First-principles data

B2NP [P-6m2] by r²SCAN+D3(BJ) => CBM effective mass 0.12 m_0